First-principles data

formula  symmetry  case  theory  remark  ΔE vs. lowest-energy terrace site [eV]
Cu  Fm-3m  adsorbed atomic S on the (111) surface, unreconstructed, with the B step (close-packed, with a triangular microfacet), on the vicinal (332) surface with terraces 11.7 Å wide, one S per 7.6 Å of step, with S at the step, bonded to 2 Cu of the step's edge, 1 Cu of the step's foot and 2 Cu of the terrace  DFT-PBEsol  not checked against measurements  -0.31